Simulation summary

Crystal	Symmetry	Case	Method	Remark	Result
Li5NBr2	Immm, No. 71	(100)-oriented surface, Li5NBr2 termination above Li5NBr2, from the bulk band edges	r2SCAN	-	electron affinity 1.57 eV
orthorhombic Gd2TiO5	-	-	r2SCAN	-	volume 13.9 Å³ per atom
anti-bixbyite Mg3P2	-	P self-interstitial	r2SCAN with HSE06 band edges	further charges may be stable	unpaired electrons (charge +3) 0.00; unpaired electrons (charge 0) 1; unpaired electrons (charge -1) 0.00
Bi4Se3S3	Pmc21	-	HSE06	-	calculated layer band gap 1.86 eV